First-principles data

formula & system & functional & remark & absolute IR intensity A per cell (E-field perpendicular to the surface) [km/mol] \\
\hline
SiO2(101) (α-cristobalite, 4.9 single silanols/nm²) & band of the O-H stretch of OH bonded to Si (one mode per cell) at the reacting site before the step Y-O-H* + HfCl4 → Y-O-HfCl3* + HCl (earlier: YCp3 binds at O-H and loses Cp as CpH, then H2O replaces the grafted group's Cp with OH, releasing CpH (twice)), supercell cross-section 1.6 nm² & rev-vdW-DF2 & not checked against measurements; one OH had gained or lost an atom beforehand, which the equation doesn't show & 5.0 \\